Si(100)-2×1 surface saturated with H–Si–Si–OH dimers, all oriented the same way within a row, Ga atom (in C2H6Ga; bonded to 2 C, and to 2 O of the surface) of the adsorbed product of the step O-H* + GaMe3 → O-GaMe2* + CH4, θ = 0.85 nm⁻²
functional: r2SCAN+rVV10
remark: the surface is metastable, as it has a lower form; the product may have lower forms
shortest Ga–C bond length: 1.94 angstrom
longest Ga-C bond distance: 1.95 angstrom
min. Ga-O bond length (to surface): 1.86 angstrom
d_max(Ga–O_surf): 2.25 angstrom
height above the topmost non-hydrogen atom of the adsorbate-free surface: 1.2 angstrom

(-111)-oriented monoclinic ZrO2 after surface hydroxylation (4.5 × 10¹⁴ OH/cm² in bridging sites), Ga atom (bonded to 3 C, and to O of the surface) of intact adsorbed GaMe3, θ = 0.75 nm⁻²
functional: r2SCAN+rVV10
remark: a bond of the surface opens
shortest Ga–C bond length: 1.98 angstrom
longest Ga-C bond distance: 2.00 angstrom
r(Ga_ads–O_surf): 2.04 angstrom
height above the topmost non-hydrogen atom of the adsorbate-free surface: 1.9 angstrom

AlN(10-10) (clean surface), Ga atom (in C4H10Ga; bonded to 2 C, and to 2 N and Al of the surface) of reacted GaEt3 (split into C4H10Ga (on Al and N) and C2H5 (on Al)), θ = 1.08 nm⁻²
functional: r2SCAN+rVV10
remark: other products may be lower
shortest Ga–C bond length: 1.99 angstrom
longest Ga-C bond distance: 2.01 angstrom
min. Ga-N bond length (to surface): 2.06 angstrom
d_max(Ga–N_surf): 2.10 angstrom
r(Ga_ads–Al_surf): 2.58 angstrom
height above the topmost non-hydrogen atom of the adsorbate-free surface: 1.6 angstrom